Computed values

Within DFT-PBEsol, the (110) surface of Rb2Co2NiS4 (Fmmm) (4.9 Å film) is found to have a maximum site-projected spin moment of 1.643 μB. BaIrGa2 (R-3m) was studied in PET-MAD-S 1.6 (machine-learned potential), where its mean atomic volume equals 23.7 A^3/atom. ScIn₄N₅ (010) (#8) (7.0-Å-thick slab) was studied in DFT-PBEsol, where its ionization energy equals 4.86 eV. Within HSEsol, Cd incorporated on the Nb sublattice (12-fold site) in Nb₅Te₄ (#87) (site fraction 1/15) is found to have a DOS within ~0.4 eV of E_F of 0.503 states/eV per atom. Sn incorporated on the Pt sublattice in Cr3Si-type V₃Pt (site fraction 1/8) was studied in DFT-r2SCAN, where its cell length a equals 4.801 angstrom, its avg. dopant–NN distance (12 neighbors) equals 2.723 angstrom and its volume change per atom equals 1.117 %. ZrTaCo₄ (#216) was studied in WC, where its degree of spin polarisation around E_F equals -12.89 % and its maximum site-projected spin moment equals 0.352 μB. A neutral Tl vacancy (site 1 of 2) in Tl6SI4 (P4/mnc) (44-atom cell, from the pure elements) was studied in BEEF-vdW (remark: doubtful: it includes the strain energy of another functional's geometry), where its defect formation enthalpy ΔH_f equals 1.77 eV. Zr₃GaO (#63) was studied in HSEsol+SOC, where its calculated band gap E_g equals 0.00 eV. Nb₃Al₂C (001) (#213) (7.1-Å-thick slab) was studied in r2SCAN+rVV10, where its calculated band gap E_g equals 0.00 eV. Within r2SCAN+D4+SOC, a neutral Zn self-interstitial in Ba₄Zn₄N (#139) (relative to the pure elements, supercell of 36 atoms) is found to have a defect formation enthalpy ΔH_f of 0.48 eV. Within BEEF-vdW, the (110) surface of Ca2PtPd (Fm-3m) (4.9 Å film) is found to have a work function φ of 3.19 eV. Rb₂AgRhCl₆ (101̄0) (#164) (12.0-Å-thick slab) was studied in DFT-HSE06, where its electron affinity equals 2.91 eV.